Simulation summary

Calculations on SiH2I2 adsorbed on Si-terminated tetragonal WSi2(112) precovered with 12.9 O per nm² (1.24 nm² cell) with rev-vdW-DF2 (remark: the surface itself rearranges; it may split as it lands; may include a further rebuilding of the surface) yield a d(I_ads–Si_surf), shortest of 3.04 angstrom, a longest I–Si bond in the adsorbed species of 2.48 angstrom and a longest Si–H bond in the adsorbed species of 1.49 angstrom.